Simulation summary

Ta4Cu5Al3 (Amm2) | DFT (PBE) | density 10.77 g/cm^3 | ΔE vs. competing phases 18 meV/atom | cohesive energy 5.23 eV atom⁻¹ | density of states at the Fermi energy 1.01 per eV per atom